Simulation summary

7e15 cm-3 doped 3C-SiC of thickness 11 µm; PBE bands corrected to HSE06 with PBE electron-phonon scattering, in an energy-diffusion equation; field at which electrons ionise 10⁴ times per cm 1.27 MV/cm
20-µm-thick 4H-AlGaN2 layer with a doping concentration of 2 × 10¹⁵ cm⁻³; PBE bands corrected to HSE06 with PBE electron-phonon scattering, in an energy-diffusion equation; field at which electrons ionise 10⁴ times per cm 5.59 MV/cm